DFT results

Compound; Symmetry; Case; Functional; Remark; Result
(101̄0)-oriented LuCuAl surface; P6̄2m; 12.1 Å thin film; r²SCAN; doubtful; DOS near EF (about ±0.2 eV) 0.543 states/eV per atom
In₃GaSe₃S; -; Zn_Ga center in a sheet, substitution level 1/4; r²SCAN; -; energy of substitution 0.8 eV
BeGaAlTe₄; I4̄; neutral Ga_Al center, supercell size: 35 atoms; r²SCAN; -; "average outward breathing displacement of the defect's nearest neighbours 0.007 Å; displacement d_max of the most displaced host atom 0.015 Å"
Ba₃CaCo₂Na₂N₂; Fmmm; -; AM05; -; computed energy band gap 0.0 eV
(112̄0)-oriented K₃Na₃Bi₂ surface; P3m1; 5.6 Å thin film; HSEsol; -; computed energy band gap 0.7 eV
Hf₂Ir; Fd3̄m; Nb_Hf center (6-fold site), substitution level 1/16; HSE06; doubtful: it includes the strain energy of another functional's geometry; energy of substitution 0.5 eV
Cu₂CdHfS₄; Fmm2; -; TASK; -; hole conductivity effective mass (directional harmonic mean) 1.397 m_e
Mg2Cd2S3Te; Cmmm; neutral Cd-on-Mg antisite, 32-atom cell, from the pure elements; GGA-PBEsol; -; defect formation energy 1.6 eV
La₂AlSi; Amm2; neutral v_La center (next to 3 Al and 4 Si), vs. pure elements, 48 atoms/cell; HSE06; doubtful: it includes the strain energy of another functional's geometry; defect formation energy 3.2 eV
Al₂B₄N₃P₃; C222; neutral v_P center (next to 4 B), vs. pure elements, 48 atoms/cell; SevenNet-l3i5 (machine-learned potential); -; defect formation energy 0.8 eV
Ga₄Al₂N₃AsP₂; R3; -; r²SCAN; -; "DOS near EF (about ±0.4 eV) 0.066 states/eV per atom; excess enthalpy over a mechanical mixture of R3 Ga₄Al₂N₃P₃ and R3 Ga₄Al₂N₃As₃ 2.197 meV atom⁻¹"
(010)-oriented MnZnF₄ surface; P2₁/c; 4.8 Å thin film; SOGGA; not the ground state; EA 4.1 eV